Computed values

Ti [P63/mmc], free-standing 1.86 nm thick (0001) film, 8 atomic layers, 300 K, current along [1-100] / RPBE on rescaled r²SCAN geometries (remark: not checked against measurements; functionals differ widely on its moments) / width-normalized ballistic conductance at ΔEF = -0.2 eV: 14.3 G₀/nm / width-normalized ballistic conductance at ΔEF = -0.1 eV: 13.0 G₀/nm / width-normalized ballistic conductance at ΔEF = +0.1 eV: 18.4 G₀/nm / width-normalized ballistic conductance at ΔEF = +0.2 eV: 23.7 G₀/nm
single manganese adatom on the silicon (100)-(2×1) surface with one hydrogen atom bonded to every dimer atom, surface reaction allowed / r²SCAN+rVV10 (remark: this method missed its lab check; an atom lies within the surface; it reacts with the surface, and a lower structure may well be missing) / atomic binding energy to the surface, referenced to the atom in vacuum (positive if bound): 1.76 eV